DFT results

rev-vdW-DF2 gives Pt(PF3)2_ads on platinum (111) (remark: this method missed its lab check; some starts fell apart, so it may be short-lived) a formation energy referenced to solid Pt and gas-phase HF, PH3 and H2 of -5.29 eV.
HSE06 predicts that an O vacancy in the interface region of SiO2 on relaxed Si0.25Ge0.75(001) (interface 2, 1.6 Å into a-SiO2, site CN = 2 (Si), εF at VBM of Si0.25Ge0.75, μ set by the O2 molecule) (remark: one site in one model; not checked against measurements) has a formation energy (q = +2) of 7.73 eV, a formation energy (q = +1) of 7.61 eV and a formation energy (q = 0) of 5.16 eV.
r2SCAN predicts that interstitial H near the HfO2/Ge(001) interface (1.2 Å into the Ge from interface 2, the lower (001) face of Ge against HfO2, bonded to 1 O at charge +1, bonded to 1 O at charge -1, Fermi level at the VBM of Ge, against H2 molecules) (remark: one site in one model; its depth differs with its charge; not checked against measurements) has a formation energy (q = +1) of 0.03 eV.
rev-vdW-DF2 predicts that Al(CH3CH(CH2)CH3)3F on D023-ZrAl3(110), Al-terminated (remark: this method missed its lab check) has a formation energy referenced to solid Al and gas-phase CH4, HF and H2 of 4.35 eV.